## amorphous ternary oxide containing indium and gallium in a mole ratio of 2 to 1, In atom (bonded to 5 O; 2.93 Å from the defect) at an O vacancy (charge +2; the missing O was bonded to 2 In and 1 Ga; nearest metals Ga at 1.8 Å, In at 2.5 Å, In at 2.6 Å, In at 2.9 Å and In at 3.4 Å)
HSE06 on r2SCAN geometries results
remark: such values missed their lab check, which had only other elements; a learned potential made the glass; includes a lasting rearrangement of the glass
¹¹⁵In quadrupolar coupling constant C_Q: 211 MHz

## the gas-phase reaction CH3NHCH2CH2N(CH3)CH3 → CH3NHCH2CH2NCH3 + CH3
a collision-limit estimate on PBE0-D3(BJ) with Lindemann falloff results
remark: not checked against measurements
log10 of the upper limit to the rate constant in s⁻¹ at 300 °C in 100 Pa of N$_2$: -8.1

## reaction CF3C(O)2CHC(CF3)O* → hfac* + O* on Ir(111), hfac: hexafluoroacetylacetonate
RPBE//rev-vdW-DF2 results
barrier height from the adsorbed reactant to the transition state: 0.98 eV

## pristine Ru(0001), band of the symmetric C-H stretch of CH2 bonded to C and S (one mode per cell) at the reacting site after the step EtSH → SEt* + H* (EtSH dissociates at a bond to H), 1.0 nm² cell
r2SCAN+rVV10 results
remark: the product may have lower forms
mean bond distance of the stretching bonds: 1.093 Å
axial component of the bond's Cartesian interatomic force constant: 30.4 eV/Å²